Simulation summary

Q: What does vdW-DF2 give for NbCl5 adsorbate on a clean TiN(100) substrate (not dissociated, surface concentration 0.86E14 cm-2)?
A: The d_min(Nb_ads-N_surf) is 2.23 Å.